We ran r²SCAN on polar orthorhombic (Pca21) ZrO2 with Mg on 3.12% of the cation sites and compensating vacancies on 1.56% of the O sites ((001) film at -2% biaxial strain, one quasi-random Zr31MgO63 cell) (remark: not checked against measurements) and found that its mean static k value at fixed strain is 24.1, its static dielectric constant perpendicular to the film plane at constant strain is 27.6, its mean optical dielectric constant is 4.97, its long-axis (a) static dielectric constant, strain-clamped is 20.3, its strain-clamped static dielectric constant ε_bb is 24.4 and its polar-axis (c) static dielectric constant, strain-clamped is 27.6. When vacancy-compensated Nd-doped Pca2₁ HfO2, Nd on 18.8% of cation sites and vacancies on 4.69% of O sites (0 GPa, Hf26Nd6O61 quasirandom supercell, single configuration) is calculated with r²SCAN (remark: the polar phase is strongly distorted), the mean static k value at fixed strain is 23.9, the long-axis (a) static dielectric constant, strain-clamped is 22.3, the strain-clamped static dielectric constant ε_bb is 24.6 and the polar-axis (c) static dielectric constant, strain-clamped is 24.8. We ran r2SCAN+rVV10 on vacancy-compensated Y-doped Pca2₁ ZrO2, Y on 6.25% of cation sites and vacancies on 1.56% of O sites ((001) film, -2% biaxial strain, one Zr30Y2O63 SQS) (remark: not checked against measurements) and found that its mean static k value at fixed strain is 23.9, its static dielectric constant perpendicular to the film plane at constant strain is 28.0, its mean optical dielectric constant is 4.98, its long-axis (a) static dielectric constant, strain-clamped is 19.9, its strain-clamped static dielectric constant ε_bb is 23.9 and its polar-axis (c) static dielectric constant, strain-clamped is 28.0. We ran r²SCAN on polar orthorhombic (Pca21) ZrO2 with Y on 12.5% of the cation sites and W on 6.25% of the cation sites (0 GPa, Zr26Y4W2O64 quasirandom supercell, single configuration) and found that its mean static k value at fixed strain is 27.3, its long-axis (a) static dielectric constant, strain-clamped is 21.9, its strain-clamped static dielectric constant ε_bb is 30.5 and its polar-axis (c) static dielectric constant, strain-clamped is 29.4. We ran r²SCAN on monoclinic (P21/c) HfO2 with Y on 6.25% of the cation sites and compensating vacancies on 1.56% of the O sites, with the dopants filling adjacent cation planes in turn, normal to the polar phase's c axis (stress-free, Hf30Y2O63 cell) and found that its mean static k value at fixed strain is 17.4, its lowest principal clamped static permittivity ε^S is 14.7, its intermediate principal value of the clamped static dielectric tensor is 17.9 and its largest principal low-frequency dielectric constant, clamped (fixed strain) is 19.6. We ran LDA on tetragonal P42/nmc Hf0.5Zr0.5O2 with Ge substituting 6.25% of the cations (coherent with the (001) plane of the polar phase at 0% biaxial strain, in its own most stable orientation, one SQS supercell (Hf15Zr15Ge2O64)) (remark: the same calculation in r2SCAN+rVV10 missed its lab check; the tetragonal cell is distorted, and is tetragonal only on average; functionals disagree widely) and found that its mean static k value at fixed strain is 36.0, its static relative permittivity perpendicular to the film plane, strain held fixed, 4-fold axis lying in the plane is 41.1, its lowest principal clamped static permittivity ε^S is 19.0, its intermediate principal value of the clamped static dielectric tensor is 38.5 and its largest principal low-frequency dielectric constant, clamped (fixed strain) is 50.4. We ran HSE on vacancy-compensated Ca-doped Pca2₁ HfO2, Ca on 9.38% of cation sites and vacancies on 4.69% of O sites (0 GPa, Hf29Ca3O61 quasirandom supercell, single configuration) (remark: the polar phase is strongly distorted; a more distorted form of the stress-free polar phase is lower; linear only in small fields) and found that its mean static k value at fixed strain is 25.8, its long-axis (a) static dielectric constant, strain-clamped is 20.1, its strain-clamped static dielectric constant ε_bb is 23.1 and its polar-axis (c) static dielectric constant, strain-clamped is 34.1. We ran GGA-PBEsol on lanthanum-doped Hf0.5Zr0.5O2, monoclinic P21/c polymorph, 12.5% cation-site substitution, 3.12% of O sites vacant as compensation (coherent with the (001) plane of the polar phase at 0% biaxial strain, in its own most stable orientation, one SQS supercell (Hf14Zr14La4O62)) (remark: not checked against measurements) and found that its mean static k value at fixed strain is 20.3, its out-of-plane static permittivity at fixed strain, long axis along the film normal and twofold axis in plane is 17.7, its mean optical dielectric constant is 5.06, its lowest principal clamped static permittivity ε^S is 17.6, its intermediate principal value of the clamped static dielectric tensor is 21.3 and its largest principal low-frequency dielectric constant, clamped (fixed strain) is 22.2. We ran r2SCAN+rVV10 on monoclinic (P21/c) ZrO2 with N on 3.12% of the anion sites and H on 3.12% of the anion sites (unstrained Zr32O60N2H2 supercell) and found that its mean static k value at fixed strain is 19.5, its lowest principal clamped static permittivity ε^S is 16.4, its intermediate principal value of the clamped static dielectric tensor is 20.6 and its largest principal low-frequency dielectric constant, clamped (fixed strain) is 21.4. When perovskite SrTiO3 with 1 Sc_Ti and 1 Nb_Ti substitutions in 4 formula units (minimum-energy configuration among those sampled, fully optimized, P1 symmetry, a ≤ b ≤ c in pseudocubic notation, monodomain, clamped-cell response at 0 K) is calculated with r2SCAN+rVV10 with PBEsol's Born charges and ε∞ (remark: this method missed its lab check; a very soft mode makes the permittivity uncertain along one axis; functionals disagree on how polar it is; the cell is polar, so this may be a frozen ferroelectric's response; omits the quantum motion that keeps real SrTiO3 non-polar), the avg. static dielectric constant κ is 127, the static dielectric constant along a is 108, the b-axis static k value is 109 and the static dielectric tensor component ε_cc is 165. We ran r²SCAN on tetragonal (P42/nmc) Hf0.5Zr0.5O2 with Gd on 6.25% of the cation sites and Ta on 6.25% of the cation sites (stress-free, one quasi-random Hf14Zr14Gd2Ta2O64 cell) (remark: the same calculation in r2SCAN+rVV10 missed its lab check; the tetragonal cell is distorted, and is tetragonal only on average; linear only in small fields) and found that its mean static k value at fixed strain is 54.4, its lowest principal clamped static permittivity ε^S is 19.6, its intermediate principal value of the clamped static dielectric tensor is 63.2 and its largest principal low-frequency dielectric constant, clamped (fixed strain) is 80.5. When tetragonal (P42/nmc) Hf0.5Zr0.5O2 with Sc on 6.25% of the cation sites and compensating vacancies on 1.56% of the O sites (clamped to the polar phase's (111) plane at -3% biaxial strain, in its own lowest orientation, one quasi-random Hf15Zr15Sc2O63 cell) is calculated with GGA-PBEsol (remark: the same calculation in r2SCAN+rVV10 missed its lab check; the tetragonal cell is distorted, and is tetragonal only on average), the mean static k value at fixed strain is 21.9, the clamped static out-of-plane κ for a fourfold axis about 55° to the film normal is 18.1, the lowest principal clamped static permittivity ε^S is 17.1, the intermediate principal value of the clamped static dielectric tensor is 20.9 and the largest principal low-frequency dielectric constant, clamped (fixed strain) is 27.7.